Simulation summary

At the r2SCAN level, Sc$_{2}$GeTe (P6$_{3}$/mmc) shows a volume per atom of 23 Å^3/atom.